{"compound": "Ca8Bi5P", "space_group": "#82", "method": "r²SCAN+rVV10", "N(EF) [per eV per atom]": 0.60}
{"compound": "NaLuPo2", "space_group": "#166", "method": "r²SCAN+rVV10", "5d orbital population per Lu atom (occupied states)": 1.8, "barycentre of the filled part of the Lu 5d band referenced to the valence band edge Ev [eV]": -2.86, "4f orbital population per Lu atom (occupied states)": 14, "barycentre of the filled part of the Lu 4f band referenced to the valence band edge Ev [eV]": -5.48, "6p orbital population per Po atom (occupied states)": 4.8, "barycentre of the filled part of the Po 6p band referenced to the valence band edge Ev [eV]": -2.13}
{"compound": "Ba4GeSb", "space_group": "#15", "method": "r2SCAN", "Fermi-level density of states g(EF) in the presence of SOC [per eV per atom]": 0.48}
{"compound": "NaPdHg", "space_group": "#74", "method": "r2SCAN", "plasma frequency ωp [eV]": 5.20, "Fermi velocity vF (rms) [×10⁵ m/s]": 9.17, "ρλ [×10⁻¹⁶ Ω m²]": 17.1, "lowest free-carrier plasma energy [eV]": 4.69, "Drude plasma energy (maximum over directions) [eV]": 5.48, "figure of merit ρλ along the optimal transport axis [×10⁻¹⁶ Ω m²]": 15.9}
{"compound": "Pd3Al2", "space_group": "#194", "method": "r2SCAN", "hyperbolic spectral bandwidth Δ(ħω) [eV]": 0.00, "interband ε2 averaged over 800–2500 nm": 48}
{"compound": "TbRh2B2C", "space_group": "#139", "method": "r2SCAN", "400–700 nm absorption cross section per volume of a sphere in water in the small-particle limit [μm²/μm³]": 16, "700–1350 nm absorption cross section per volume of a sphere in water in the small-particle limit [μm²/μm³]": 6.6}
{"compound": "Hg2Cd2ZnTe5", "space_group": "#119", "method": "r²SCAN+rVV10", "shear elastic modulus [GPa]": 15.0, "Young's modulus E [GPa]": 40.4, "Poisson ratio": 0.35, "calculated density [g cm⁻³]": 6.63, "bulk modulus [GPa]": 44.6, "universal elastic anisotropy (AU)": 0.94}
{"compound": "ZrCo2Cu", "space_group": "#123", "method": "r2SCAN", "real part of the dielectric function at 633 nm": 12, "optical dielectric constant (imaginary part, 633 nm)": 40}
{"compound": "La6As3TeS2", "space_group": "C2/m", "method": "r²SCAN+rVV10", "mean Bader basin volume V_Bader of La [Å^3]": 23.2, "mean Bader basin volume V_Bader of As [Å^3]": 34.8, "mean Bader basin volume V_Bader of Te [Å^3]": 39.5, "mean Bader basin volume V_Bader of S [Å^3]": 31.0}
{"compound": "Cr2FeRhN", "space_group": "#25", "method": "r2SCAN", "2p orbital population per N atom (occupied states)": 4.3, "EF-referenced center of mass of the occupied N 2p partial DOS [eV]": -6.22}
{"compound": "Sr2AuIn6", "space_group": "#164", "method": "r2SCAN", "CIELAB lightness L*": 84, "CIE a*": 0.00, "b* (CIELAB color)": 5, "metric chroma C*ab": 5}
{"compound": "BaHfPt", "space_group": "#129", "method": "r2SCAN", "hyperbolic spectral bandwidth Δ(ħω) [eV]": 0.00, "interband ε2 averaged over 800–2500 nm": 15}